Task: estimate the r2SCAN with spin–orbit coupling result for conduction-band electrons in B₃InO₉Sr₃ (R-3, no. 148).
Answer: Seebeck coefficient at 900 K (doping 1e+18 per cm³) -572 μV/K, Seebeck coefficient at 900 K (doping 1e+19 per cm³) -375 μV/K, Seebeck coefficient at 900 K (doping 1e+20 per cm³) -187 μV/K and Seebeck coefficient at 900 K (doping 1e+21 per cm³) -40 μV/K